First-principles data

Within PBE0-D3(BJ)//ωB97X-D3(BJ), the gas-phase dissociation RuMe(CO) → RuMe + CO (remark: not checked against measurements) is found to have a dissociation energy at 0 K of 2.17 eV.

Within HSE06 on r2SCAN+rVV10 geometries, Al0.67Sc0.33N:Ga (16.7 cat%), layered hexagonal structure with the layers fixed flat (epitaxially strained to the (0001) plane of the wurtzite phase at +2% biaxial strain, single Al24Sc16Ga8N48 SQS) (remark: not checked against measurements) is found to have a valence band maximum relative to that of the wurtzite film, aligned at the anions of 1.00 eV and a conduction-band minimum (CBM) position vs. that of the WZ film, with energies lined up at the anions of -0.35 eV.

An O atom (bonded to 2 In, 1 Ga and 1 Zn at 1.85 to 2.38 Å) in amorphous InGaZnO4 (cooled at 3 K/ps) (defect-free, quenched sample 2) was studied in r2SCAN (remark: such values missed their lab check; a learned potential made the glass; the sign means little, as η is near 1), where its ¹⁷O C_Q equals 2.74 MHz and its asymmetry parameter η of the electric field gradient tensor equals 0.97.

Within rev-vdW-DF2, an ordered monolayer of the alkyne C14H26 (R-C≡CH → RCC* + ½ H2, R = dodecyl) on (0001) face of bare ruthenium (1-molecule cell, 3.97 molecules/nm²) (remark: not checked against measurements) is found to have a per-molecule reaction energy ΔEr (from the uncoated surface and gaseous reactant, ΔEr < 0 favorable) of -3.54 eV, an area-normalised energy of reaction between the uncoated substrate and the vapour (negative when exothermic) of -14.0 eV/nm² and a work function of the surface without the monolayer of 5.35 eV.